Computed values

At the DFT-PBEsol level, BaIr2As2 (I4/mmm) shows an elastic constant C33 of 108.3 GPa, an elastic constant C44 of 28.59 GPa, a direction-averaged ωp of 4.155 eV, an in-plane Drude plasma frequency of 4.008 eV, a ħω_p,c of 4.434 eV and a directionally averaged resistivity–mean free path product of 14.79 10⁻¹⁶ Ω m².